crystal	space group	case	functional	remark	result
wurtzite aluminum nitride	P6₃mc	yttrium replacing aluminum complexed with zirconium replacing aluminum, ground-state configuration in each charge state	HSE06	not checked against measurements	ε(+1/0) − E_VBM at ΔV/V = -1.5% (hydrostatic) 4.353 eV; ε(+1/0) − E_VBM at ΔV/V = +1.5% (hydrostatic) 4.316 eV; CTL (+1/0) referenced to the valence band edge, -2% in-plane biaxial strain on (001) 4.644 eV; CTL (+1/0) referenced to the valence band edge, +2% in-plane biaxial strain on (001) 4.031 eV; thermodynamic transition level (+1/0) relative to the valence band maximum, uniaxial stress along [100] giving -1% strain, energetically preferred orientation 4.385 eV; thermodynamic transition level (+1/0) relative to the valence band maximum, uniaxial stress along [100] giving +1% strain, energetically preferred orientation 4.259 eV
β-gallium oxide	-	germanium replacing gallium complexed with nitrogen replacing oxygen, ground-state configuration in each charge state	HSE06	the supercell may bias an open shell's anisotropy; its two charges lie on unlike sites or axes; not checked against measurements	ε(+1/0) − E_VBM at ΔV/V = -1.5% (hydrostatic) 1.770 eV; ε(+1/0) − E_VBM at ΔV/V = +1.5% (hydrostatic) 1.772 eV; CTL (+1/0) referenced to the valence band edge, -2% in-plane biaxial strain on (001) 1.727 eV; CTL (+1/0) referenced to the valence band edge, +2% in-plane biaxial strain on (001) 1.740 eV; (+1/0) charge transition level above the VBM at -1% strain under uniaxial stress along [100] 1.781 eV; (+1/0) charge transition level above the VBM at +1% strain under uniaxial stress along [100] 1.760 eV
wurtzite GaN	P63mc	Li on Ga's site next to interstitial Li, in its lowest form at each charge	HSE06	not checked against measurements	ε(+1/0) − E_VBM at ΔV/V = -1.5% (hydrostatic) 0.236 eV; ε(+1/0) − E_VBM at ΔV/V = +1.5% (hydrostatic) 0.289 eV; CTL (+1/0) referenced to the valence band edge, -2% in-plane biaxial strain on (001) 0.187 eV; CTL (+1/0) referenced to the valence band edge, +2% in-plane biaxial strain on (001) 0.207 eV; thermodynamic transition level (+1/0) relative to the valence band maximum, uniaxial stress along [100] giving -1% strain, energetically preferred orientation 0.202 eV; thermodynamic transition level (+1/0) relative to the valence band maximum, uniaxial stress along [100] giving +1% strain, energetically preferred orientation 0.236 eV
sapphire (alumina)	-	calcium replacing aluminum complexed with an aluminum vacancy defect, ground-state configuration in each charge state	HSE06	the supercell may bias an open shell's anisotropy; not checked against measurements	ε(-2/-3) − E_VBM at ΔV/V = -1.5% (hydrostatic) 2.468 eV; ε(-2/-3) − E_VBM at ΔV/V = +1.5% (hydrostatic) 2.385 eV; CTL (-2/-3) referenced to the valence band edge, -2% in-plane biaxial strain on (001) 2.533 eV; CTL (-2/-3) referenced to the valence band edge, +2% in-plane biaxial strain on (001) 2.130 eV; thermodynamic transition level (-2/-3) relative to the valence band maximum, uniaxial stress along [100] giving -1% strain, energetically preferred orientation 2.458 eV; thermodynamic transition level (-2/-3) relative to the valence band maximum, uniaxial stress along [100] giving +1% strain, energetically preferred orientation 2.402 eV